DFT results

crystal; space group; functional; remark; excess enthalpy over a mechanical mixture of Cmc21 In₃As₂P and Cmc21 In₃SbAs₂ [meV per atom]
As4 In6 P1 Sb1; Cm; GGA-PBE; doubtful: it includes the strain energy of another functional's geometry; 6.797